{"formula": "CdCu2SiS4", "sg": "Pmn21", "case": "point defect Se_Cu, 1 in 8", "experimental value": "undoped CdCu2SiS4 (orthorhombic, Pmn21): band gap = 2.45 eV", "xc": "r2SCAN", "calculated widest gap in the density of states around EF [eV]": 1.408, "calculated occupied-unoccupied gap [eV]": 0.022}
{"formula": "GaAl2P2As", "sg": "I-4m2", "case": "Pb substituting for Al, 25% Pb", "xc": "r2SCAN+rVV10", "calculated widest gap in the density of states around EF [eV]": 0.604, "calculated occupied-unoccupied gap [eV]": 0.000}
{"formula": "Y5La3S8", "sg": "R-3m", "case": "neutral point defect H_i, 32-atom cell", "xc": "r2SCAN", "maximum host-atom displacement [Å]": 0.119}
{"formula": "PdIrHfSc", "sg": "F-43m", "case": "(110) facet, 9.2 Å film", "xc": "PBEsol", "electron work function [eV]": 3.92}
{"formula": "HgCs4P2", "sg": "R-3m", "xc": "PBEsol", "ΔHf [eV per atom]": -0.39}
{"formula": "AgZnAsO4", "sg": "I-4", "case": "(100) surface, 7.5 Å film", "xc": "HSE06", "surface energy per unit area [J/m^2]": 0.64}
{"formula": "Pt4Co", "sg": "I4/mmm", "xc": "HSE06", "DOS within ~0.4 eV of EF [states/eV per atom]": 0.619, "spin polarisation near the Fermi level [%]": -17.57, "maximum site-projected spin moment [μ_B]": 2.392}
{"formula": "Ag3RhLa4", "sg": "Pmm2", "xc": "HSE06", "DOS within ~0.4 eV of EF [states/eV per atom]": 0.697}
{"formula": "Ag3Br2Cl2", "sg": "P-1", "case": "point defect S_Br, 1 in 10", "xc": "BEEF-vdW", "DOS within ~0.4 eV of EF [states/eV per atom]": 0.507}
{"formula": "SrB2MnO6", "sg": "R-3", "case": "neutral B-on-Mn antisite, 40-atom cell", "xc": "SCAN+rVV10", "net spin magnetization integrated over the cell [μ_B]": 8, "maximum site-projected spin moment [μ_B]": 2.740}
{"formula": "Ni2UGe2", "sg": "I4/mmm", "case": "point defect Nb_U, 1 in 6", "xc": "PBEsol", "DOS within ~0.4 eV of EF [states/eV per atom]": 1.513, "spin polarisation near the Fermi level [%]": 9.16, "net spin magnetization integrated over the cell [μ_B]": 2.364, "maximum site-projected spin moment [μ_B]": 1.830}
{"formula": "AuMoTi2", "sg": "P4/mmm", "case": "neutral point defect V_Au, 32-atom cell", "xc": "PBEsol", "DOS within ~0.4 eV of EF [states/eV per atom]": 0.872}
{"formula": "V2Ta2SrO11", "sg": "Cm", "case": "point defect Nb_V (site 2 of 2), 1 in 4", "xc": "BLYP", "remark": "doubtful: it includes the strain energy of another functional's geometry", "substitution energy E_sub [eV]": -0.41}
{"formula": "SnAu2Gd2", "sg": "P4/mbm", "xc": "PBEsol", "DOS within ~0.4 eV of EF [states/eV per atom]": 0.959, "spin polarisation near the Fermi level [%]": -49.05, "maximum site-projected spin moment [μ_B]": 6.964}
{"formula": "ScPd3Au3", "sg": "R-3", "xc": "PBEsol", "remark": "without LO-TO splitting", "top zone-centre optical mode [cm⁻¹]": 214}
{"formula": "Al9Co2Y3", "sg": "Immm", "case": "neutral point defect C_i, 28-atom cell, from the pure elements", "xc": "LDA", "remark": "doubtful: it includes the strain energy of another functional's geometry", "formation enthalpy [eV]": -0.15}